## InGaZnO4 (P2/m), Al on Zn's site next to Li on Zn's site, Ga and Zn ordered in rows, charge +1, spin 1/2, about C1 symmetry, nucleus: O with 1 Ga at 1.92 Å, 1 Li at 2.01 Å and 1 Zn at 2.04 Å, with the most spin
PBEsol on HSE06 geometries results
isotropic ¹⁷O hyperfine coupling a: -21.9 MHz
axial ¹⁷O hyperfine coupling b (A∥ = a + 2b): -77.6 MHz
quadrupole coupling eQVzz/h of ¹⁷O: -6.87 MHz
net spin on the atom (in its Voronoi cell): 0.522 electrons

## 4H-SiC (P63mc), complex formed by a substitutional vanadium impurity at the Si site and a substitutional Sc impurity at the Si site, 4H polytype, charge -1, spin 1/2, on the quasi-cubic site of Si and the quasi-cubic site of Si, about C1 symmetry, nucleus: Si with 4 C at 1.82 to 1.89 Å, 3.14 Å from the atom with the most spin
PBEsol on HSE06 geometries results
net spin on the atom (in its Voronoi cell): 0.014 electrons

## organosilicate glass (SiCOH) with 25% of its bridges as Si-CH2-Si (Si32C16O48H32 model), reaction Si-O + CH3OH → Si-OCH3 + H-O of one molecule with one Si-O bond, mean value for 3 representative bonds
r²SCAN on r²SCAN+rVV10 geometries results
remark: barely checked against measurements; the glass is a bond-switching model; probably about 0.2 eV too low, to judge by coupled cluster on molecules; a higher saddle may lie on the way; at some sites a higher saddle may lie on the way
transition-state energy (relative to the free gas and the empty glass): 2.12 eV
activation barrier (from the molecule's lowest state beside the bond): 2.42 eV

## In on Ta's site in amorphous TaC, mean over sites
PBEsol on r²SCAN geometries results
remark: not checked against measurements; a learned potential made the glass; some hops differ from the host atom's; only 1 site gave a value; sites were chosen for an easy hop of the host's atom
activation energy of the vacancy hop relative to Ta's own (barrier difference less binding): -0.54 eV

## C (Fd-3m), O on C's site next to O on C's site, charge +1, spin 1/2, about Cs symmetry, nucleus: C with 3 C at 1.47 to 1.49 Å, with the most spin
PBEsol on HSE06 geometries results
isotropic ¹³C hyperfine coupling a: 122 MHz
axial ¹³C hyperfine coupling b (A∥ = a + 2b): 66.2 MHz
net spin on the atom (in its Voronoi cell): 0.557 electrons

## wz-ZnS with a cation-site Mg concentration of 25%, unstressed, one Zn36Mg12S48 SQS, uniform polarity inversion across the flat-layer hexagonal state
r²SCAN+rVV10 results
spontaneous polarization (half the charge switched along c): 61.8 μC/cm²
mean travel of the anions relative to the cations: 1.567 Å
effective charge of an anion over its travel: -1.98 e

## NiSi2, (375) surface, fluorite structure, unreconstructed, terrace ending in a whole Si-Ni-Si layer, vicinal to (111), lowest-energy edge termination in PBEsol at midway chemical potentials, whose least coordinated atom is Si with 5 neighbours, with 1 more Si atom per period than the crystal and its terraces would have
r²SCAN+rVV10 on rescaled PBEsol geometries results
remark: not checked against measurements
surface energy (chemical potentials midway between the pure elements' limits): 1.6 J/m2

## hexagonal Zr (P63/mmc), shear plane (0001), shear direction [1-100], remaining stresses zero
r²SCAN results
shortest Zr-Zr distance (among the unstrained crystal's neighbours, at the highest stress): 3.01 Å
longest Zr-Zr distance (among the unstrained crystal's neighbours, at the highest stress): 3.56 Å